{"formula": "CoCu₃(11-20) slab", "sg": "P-6m2, hexagonal", "case": "5.0 Å slab", "xc": "PBEsol", "E_surf [J/m2]": 2.12}
{"formula": "Sn5STe4", "sg": "R-3m", "case": "(11-20) surface, 4.4 Å film", "xc": "PET-MAD-S 1.6 (machine-learned potential)", "E_surf [J/m2]": 0.17}
{"formula": "Y₂Ir₃GaSi₄", "sg": "P-4m2, tetragonal", "case": "Cd_{Ga} defect, on 1 of 4 sublattice sites", "xc": "rev-vdW-DF2", "remark": "doubtful: it includes the strain energy of another functional's geometry", "ΔE_sub [eV]": 0.61}
{"formula": "Ca3WN3", "sg": "P63/m", "case": "(0001) surface, 5.0 Å film", "xc": "PBEsol", "remark": "doubtful: the reference from which the result counts may be unsound", "E_surf [J/m2]": 0.71}
{"formula": "LaSc2Al2", "sg": "P4/mbm", "case": "(100) surface, 12.8 Å film", "xc": "r2SCAN+D3(BJ)-ATM+SOC", "work function φ [eV]": 3.97}
{"formula": "Ga3BN2P2", "sg": "P3m1", "case": "neutral N vacancy (next to 4 Ga), 32-atom cell, from the pure elements", "xc": "r2SCAN", "formation energy E_f [eV]": 2.52}
{"formula": "TiPd₂", "sg": "I4/mmm, tetragonal", "case": "Na_{Ti} defect, on 1 of 9 sublattice sites", "xc": "HSE06", "ΔE_sub [eV]": 2.99}
{"formula": "Sr2Pt4Ga3Sb", "sg": "P-4m2", "xc": "HSE12s", "electronic DOS in a window of about ±0.4 eV centered on the Fermi energy [states/eV per atom]": 0.320}